{"compound": "hydroxylated α-cristobalite SiO2(101) (single silanols, 4.9 OH/nm²)", "system": "surface O atom (bonded to Si, and to Fe of the adsorbate; accepting an H bond from O; 0.5 Å below the adsorbate-free surface's top heavy atom) beside the adsorbed product of the step O-Fe(C5H5)* + O3 → O-Fe(C5H5O3)* (earlier: FeCp2 binds at O-H and loses Cp as CpH), coverage 0.61 per nm²", "method": "HSE06 ΔSCF on r2SCAN+rVV10 geometries", "remark": "its lab check passed, but had no case like this; the product may have lower forms; less sure, as electrons probably drifted into a level that the hole pulls down", "BE(O 1s) relative to E_vac of the surface prior to adsorption (single-line experimental calibration) [eV]": 536.10, "O 1s BE shift from the substrate signal [eV]": -1.85}
{"compound": "amorphous In-Ga-Zn oxide (In:Ga:Zn = 2:1:3)", "system": "Zn atom (bonded to 4 O at 1.88 to 2.23 Å), defect-free, quenched sample 4", "method": "r²SCAN", "remark": "such values missed their lab check; a learned potential made the glass", "⁶⁷Zn C_Q [MHz]": 28.0, "electric-field-gradient (EFG) asymmetry η": 0.69}
{"compound": "gaseous SeCl(OtBu)", "system": "name: (tert-butoxo)chloroselenium", "method": "binary-encounter-Bethe (BEB) theory on G0W0 levels//ωB97X-D3(BJ)", "remark": "not checked against measurements", "total electron impact ionisation cross-section at 10 eV [Å²]": 0.260, "total electron impact ionisation cross-section at 12 eV [Å²]": 0.837, "total electron impact ionisation cross-section at 15 eV [Å²]": 2.96, "total electron impact ionisation cross-section at 20 eV [Å²]": 7.66, "total electron impact ionisation cross-section at 30 eV [Å²]": 14.3, "total electron impact ionisation cross-section at 50 eV [Å²]": 19.7}
{"compound": "MgAl2O4", "space_group": "Fd-3m, cubic", "system": "decohesion between adjacent (111) planes, spinel structure, cut between atomic planes 0.58 Å apart, with Mg outermost on one side and Al on the other", "method": "r²SCAN", "remark": "not checked against measurements; may depend on the slab's thickness", "unrelaxed cleavage energy (total for both faces) [J/m^2]": 6.99, "rigid decohesion energy per bond crossing the cleavage plane [eV]": 2.46}